{"compound": "bare AlN(10-10)", "system": "ordered monolayer of the phosphonic acid C12H24F3O3P (R-PO(OH)2 → RPO3H* + H*, R = 12,12,12-trifluorododecyl, H* on a surface anion), 2.59 molecules per nm², 2 per cell", "method": "rev-vdW-DF2", "remark": "this kind of calculation missed its lab check; such tilts were far too large; protons moved, so the layer isn't quite the equation's product", "mean θ_tilt (tail axis to surface normal) [degrees]": 61}